Calculations on tetrakis(dimethylamido)zirconium adsorbed on SiOCH, modeled as methylated amorphous SiO₂ with 2.8 Si-CH₃ and 1.4 OH per nm² (at a gas pressure of 10 Pa, in a 1.45 nm² simulation cell) with transition-state theory on r2SCAN+rVV10 (remark: not checked against measurements; one patch of a glass that a learned potential made; the slab may have a lower form) yield a log10 of the equilibrium fractional coverage by the intact molecule at 250 °C, ignoring reactions of -7.4.